First-principles data

| Crystal | Symmetry | Case | Functional | Remark | Result |
|---|---|---|---|---|---|
| Hf2Ni3Cu4 | C2/m | - | r2SCAN+rVV10 | - | D(E) averaged from about 0.4 eV below to about 0.4 eV above E_F 0.497 states/eV per atom |
| BaHfV2O8 | P-3m1 | N substituting for O (3-fold site), 12.5% N | MS-PBEl | - | total magnetic moment per cell 1 Bohr magnetons; largest atomic spin magnetic moment 0.542 Bohr magnetons |
| ordered AlP0.2Sb0.8 | I-4 | neutral aluminum-site vacancy (next to 1 P and 3 Sb), 40 atoms per supercell, pure elements as reference | r2SCAN+D3(BJ)-ATM | doubtful | defect formation enthalpy ΔH_f 3.36 eV |
| Nb3PdS6 | R-3 | - | r2SCAN+D3(BJ) | - | ΔE_f -1.14 eV/atom |
| CoAsS | Pca21 | - | r2SCAN | - | ΔE_f -0.50 eV/atom |
| ZnAs2(001) surface | P43212 | 19.3 Å thin film | PBEsol | - | surface formation energy 0.43 J m⁻² |
| YAlCO | P63mc | (11-20) surface, 8.6 Å film | LDA | doubtful: it includes the strain energy of another functional's geometry | surface formation energy 1.92 J m⁻² |
| MnPt2Ni9 | - | slab model of the (0001) surface, around 12 Å thick, {111} surface in the parent cubic setting, substitutional Fe on the outermost Ni sites | HSE06 | - | D(E) averaged from about 0.2 eV below to about 0.2 eV above E_F 0.319 states/eV per atom; DOS spin polarization near E_F -8.95 %; largest atomic spin magnetic moment 3.896 Bohr magnetons |